Calculated properties

r2SCAN linear response, mean field predicts that Fe5Li3S8 (P-4, No. 81) (transition: Curie) has a mean-field TC from linear-response exchange parameters of 1239 K.